Calculated properties

1. CoNi$_3$Si$_4$ (R3), (0001)-plane biaxial strain: -1.5%: MACE-MPA-0 (machine-learned potential) mean atomic volume 10.9 Å³ per atom
2. LiCaIn$_2$ (F-43m): RPBE mean atomic volume 26.1 Å³ per atom
3. In$_2$GaAl$_3$N$_6$ (Cm), (001)-plane biaxial strain: -1.5%: PET-OMat-S (machine-learned potential) mean atomic volume 12.2 Å³ per atom
4. ordered CuCl$_{0.75}$Br$_{0.25}$ (P3m1), uniaxially strained by -1.2% along [1-100]: DFT-PBEsol mean atomic volume 19.2 Å³ per atom
5. ordered Sr$_{0.5}$Ca$_{0.5}$TiO$_3$ (I-42m), (001)-plane biaxial strain: -2.4%: DFT-PBEsol mean atomic volume 11.0 Å³ per atom
6. WFeCo$_2$P$_2$ (Pmc2$_1$), (001)-plane biaxial strain: -1.5%: MACE-MPA-0 (machine-learned potential) mean atomic volume 11.2 Å³ per atom
7. K$_2$BaMgP$_2$O$_8$ (P-3m1), (0001)-plane biaxial strain: -1.5%: DFT-r2SCAN mean atomic volume 12.8 Å³ per atom
8. Nb$_6$CoCu (Pm-3): DFT (LDA) mean atomic volume 15.6 Å³ per atom